DFT results

| Compound | Symmetry | System | Functional | Remark | Result |
|---|---|---|---|---|---|
| ruthenium monosilicide (RuSi) | Pm-3m, No. 221 | free-standing (111) slab, 0.42 nm thick,, 5 atomic layers, both faces Si-terminated, 300 K, current along [10-1] | RPBE on rescaled r2SCAN geometries | not checked against measurements | ballistic conductance per width (Fermi level shifted by -0.2 eV) 3.88 G₀/nm; ballistic conductance per width (Fermi level shifted by -0.1 eV) 4.15 G₀/nm; ballistic conductance per width (Fermi level shifted by +0.1 eV) 5.03 G₀/nm; ballistic conductance per width (Fermi level shifted by +0.2 eV) 4.15 G₀/nm |
| In-Ga-Zn oxide (amorphous, 5:1:3 metal atomic ratio) | - | H atom (neighbours Ga at 1.74 Å (which has 4 O), In at 2.25 Å (5 O), In at 2.36 Å (5 O); nearest O at 2.56 and 2.66 Å) at an O vacancy holding one H (charge +1; as H on metal; the missing O was bonded to 3 In and 1 Ga; nearest metals Ga at 1.8 Å, In at 2.2 Å, In at 2.3 Å, In at 2.3 Å and In at 3.4 Å) | HSE06 on r2SCAN geometries | such values missed their lab check, which had only other elements; a learned potential made the glass | quadrupole coupling C_Q of ²H 0.046 MHz; field-gradient asymmetry η 0.16 |
| BHF* → BF* + H* on Mo(321) | - | - | optB88-vdW//rev-vdW-DF2 | not checked against measurements | reaction energy (each species adsorbed separately) -0.40 eV |
| Ca1 Pb1 Pd1 | Pnma, No. 62 | r2SCAN structure, axes b < a < c | r2SCAN+SOC + Boltzmann transport with a constant mean free path | the same calculation in r2SCAN missed its lab check | ordinary weak-field Hall coefficient at 295 K (negative if electron-like) (field along a) 4.82 ×10⁻¹⁰ m³/C; ordinary weak-field Hall coefficient at 295 K (negative if electron-like) (field along b) -2.89 ×10⁻¹⁰ m³/C; ordinary weak-field Hall coefficient at 295 K (negative if electron-like) (field along c) -5.19 ×10⁻¹⁰ m³/C; ordinary weak-field Hall coefficient at 295 K (negative if electron-like) (averaged over directions) -1.09 ×10⁻¹⁰ m³/C |
| isolated slab with 6 metal-atom layers built from bulk P21/c ZrO2 in the (010) orientation | - | with 3 H2O taken up on each face per 27 Å² cell | one-shot HSE06 on r2SCAN+rVV10 orbitals and geometries | this method missed its lab check; some molecules are loosely bound and turn easily; sensitive to the arrangement of H; the k-mesh can miss a band edge | ionisation energy (from the bulk band edge, mean of both faces) 6.50 eV |
| surface reaction TaF5* + H* → TaF4* + HF* on the Al-terminated Al3Ta(110) surface | - | - | rev-vdW-DF2 | the saddle has no imaginary mode on a rigid slab | Ta-F distance in the transition state (breaking bond) 2.29 Å; F-H distance in the transition state (forming bond) 1.04 Å; net Bader charge on the adsorbate in the transition state -2.06 e; zero-point correction to the forward barrier 0.02 eV |
| Ge2 Ni3 Sr1 | P6_3/mmc, No. 194 | r2SCAN structure | r2SCAN+SOC + Boltzmann transport with a constant mean free path | the same calculation in r2SCAN missed its lab check; so anisotropic that a polycrystal's value can lie far from the mean | ordinary weak-field Hall coefficient at 295 K (negative if electron-like) (field along a) 5.55 ×10⁻¹⁰ m³/C; ordinary weak-field Hall coefficient at 295 K (negative if electron-like) (field along c) 0.372 ×10⁻¹⁰ m³/C; ordinary weak-field Hall coefficient at 295 K (negative if electron-like) (averaged over directions) 3.82 ×10⁻¹⁰ m³/C |
| Hf3 P2 | Pnma, No. 62 | r2SCAN structure, axes b < c < a | r²SCAN | - | ballistic conductance per area (across the (111) plane) 0.248 ×10¹⁵ S/m² |
| short-circuited Mo(110)/Hf0.5Zr0.5O2(001)/Mo(110) capacitor with a polar Pca2_1 film | - | 8 cation planes thick, ordered alloy, bcc Mo strained to fit the film, abrupt single-domain model, polarization counted from cubic fluorite, with 1/2 O added for each outermost cation at its top interface, polarized away from the top interface | TASK on r2SCAN+rVV10 geometries | not checked against measurements | shift of the top interface's electron barrier from the stoichiometric interface's -0.21 eV |
| gaseous SiF3I | - | name: trifluoroiodosilane | B2GP-PLYP-D3(BJ)//ωB97X-D3(BJ) | not checked against measurements | adiabatic electron affinity 0.69 eV; anion vertical detachment energy 2.62 eV |
| clean RuAl(110) slab | - | surface Al atom (bonded to 6 Ru and 3 Al, and to Co of the adsorbate; level with the adsorbate-free surface's top heavy atom) beside intact adsorbed CoCp(CO)2, coverage 1.00 per nm² | r2SCAN on r2SCAN+rVV10 geometries | - | Bader charge of Al (ground state) 1.81 e; Bader charge of Al (with the core hole, counting its charge) 0.36 e |
| bare (010) surface of NiSi (space group Pnma, b < a and b < c) | - | surface Ni atom (bonded to 4 Si, and to N of the adsorbate; level with the adsorbate-free surface's top heavy atom) beside reacted NF3 (split into N (on Ni and Si) and 3 × F (on Si)), coverage 0.89 per nm² | PBEsol ΔSCF on r2SCAN+rVV10 geometries | its lab check passed, but had no case like this; the thin slab distorts; the surface is metastable, as it has a lower form; its calibration, in a metal, may not carry over; other products may be lower | core-level Ni 2p3/2 binding energy (from the Fermi level, calibrated to one measured line) 852.70 eV |
| the gas-phase dissociation AlHCl⁻ → AlH⁻ + Cl | - | - | ωB97M-V//ωB97X-D3(BJ) | not checked against measurements | dissociation energy at 0 K 5.12 eV |
| isolated neutral Ru–I diatomic system | - | lowest electronic state found, classical scattering by the repulsive part of the potential, by centre-of-mass energy | scalar-relativistic ωB97M-V | not checked against measurements | momentum-transfer cross section (at 100 eV) 5.45 Å²; momentum-transfer cross section (at 300 eV) 3.53 Å²; momentum-transfer cross section (at 1000 eV) 1.96 Å²; momentum-transfer cross section (at 3000 eV) 1.07 Å² |
| gas-phase dissociative electron attachment e⁻ + Ru(allyl)Br → RuBr + allyl⁻ | - | - | ωB97M-V//ωB97X-D3(BJ) | not checked against measurements; unsure, as CCSD(T) disagrees | thermochemical threshold energy at 0 K 2.39 eV |
| CO2 adsorbed on a bare AlN(10-10) slab | - | coverage 1.08 per nm², intact | RPBE-D3//r2SCAN+rVV10 | not checked against measurements | adsorption energy (negative if bound) -2.19 eV |
| In-Ga-Zn oxide (amorphous, 10:1:1 metal atomic ratio) | - | O atom (bonded to 4 In; 2.69 Å from the defect) at an O vacancy holding one H (charge +1; as H on metal; the missing O was bonded to 4 In; nearest metals In at 2.1 Å, In at 2.2 Å, In at 2.3 Å, In at 2.6 Å and In at 3.5 Å) | LAK on r2SCAN geometries | such values missed their lab check; a learned potential made the glass | quadrupole coupling C_Q of ¹⁷O 2.23 MHz |
| CH3CH(OH)CH2NCH2* on the Ni-terminated δ-Ni2Si(100) surface (axes b < a < c) | - | - | optB88-vdW//rev-vdW-DF2 | the same calculation in rev-vdW-DF2 missed its lab check on binding energies | harmonic free energy of adsorption at 10 Pa (200 °C) -0.51 eV; harmonic free energy of adsorption at 10 Pa (300 °C) -0.23 eV; harmonic free energy of adsorption at 10 Pa (400 °C) 0.05 eV |
| O vacancy with added 2 F near the interface of HfO2/SiO2 on Si0.75Ge0.25(001) strained to Si | - | 0.1 Å into the amorphous SiO2 from interface 1, the upper (001) face of Si0.75Ge0.25 against SiO2 | TASK | one site in one model; shallow levels aren't counted | stable charge across the gap of Si0.75Ge0.25 0.00 e |
| adsorbed C2H2 on Si-terminated NbSi2(10-12) | - | - | optB88-vdW//rev-vdW-DF2 | the same calculation in rev-vdW-DF2 missed its lab check | adsorption energy (negative if bound) -2.61 eV; formation energy (against CH4(g) and H2(g)) 1.82 eV |
| Al2O3 on InP(001) (In-term.) | - | Al atom (bonded to 4 O at 1.71 to 1.80 Å; 1.5 Å into the amorphous Al2O3 from the interface) in a stack | r2SCAN ΔSCF on HSE06 geometries | atoms' shifts narrowly missed their lab check; one small model of the interface; the frozen core made Al's shifts 12% off in test molecules | core-level Al 2p binding-energy shift (relative to the mean line inside the amorphous Al2O3) -0.60 eV |
| monoclinic hafnium oxide | - | oxygen–hafnium divacancy, charge -1, spin 1/2, on the O site with 3 Hf at a mean 2.08 Å, about C1 symmetry, nucleus: O with 3 Hf at 2.05 to 2.15 Å, 2.59 Å from the atom with the most spin | DD-PBE0 on HSE06 geometries | this charge is never the stable one | isotropic ¹⁷O hyperfine coupling a -11.4 MHz; axial ¹⁷O hyperfine coupling b (A∥ = a + 2b) -7.86 MHz; quadrupole coupling eQVzz/h of ¹⁷O 1.13 MHz; net spin on the atom (in its Voronoi cell) 0.043 electrons |
| In-Ga-Zn oxide (amorphous, 1:2:1 metal atomic ratio) | - | Zn atom (bonded to 4 O; 3.69 Å from the defect) at interstitial H (charge -1; as H on metal; nearest metals Ga at 1.7 Å, In at 2.1 Å, In at 2.4 Å, Zn at 2.8 Å and In at 3.0 Å) | r²SCAN | such values missed their lab check; a learned potential made the glass; usually not the lowest form at this charge; includes a lasting rearrangement of the glass | quadrupole coupling C_Q of ⁶⁷Zn -21.2 MHz; field-gradient asymmetry η 0.71 |
| a-In-Zn-O (cation ratio In:Zn = 2:1) | - | O atom (bonded to 3 In and 2 Zn; 3.88 Å from the defect) at interstitial H (charge -1; as a hydroxyl; nearest metals In at 2.5 Å, In at 2.8 Å, In at 2.8 Å, In at 3.1 Å and In at 3.4 Å) | r²SCAN | such values missed their lab check; a learned potential made the glass; metals trap two of the electrons, and in HSE06 such forms are almost never as stable as charge +1; includes a lasting rearrangement of the glass | quadrupole coupling C_Q of ¹⁷O -0.71 MHz; field-gradient asymmetry η 0.70 |